{"compound": "trigonal zinc tin phosphide (0001) surface", "space_group": "P-3m1", "method": "r2SCAN meta-GGA", "work function [eV]": 5.97}
{"compound": "tetragonal SnZrRh2 (100) surface", "space_group": "I4/mmm", "method": "r2SCAN meta-GGA", "work function [eV]": 4.00}
{"compound": "cubic Sn6IrMg6La4 (211) surface", "space_group": "Im-3m", "method": "r2SCAN meta-GGA", "work function [eV]": 3.59}
{"compound": "Mg2PtIn", "space_group": "P63/mmc", "system": "(0001) surface", "method": "r2SCAN meta-GGA", "work function [eV]": 3.32}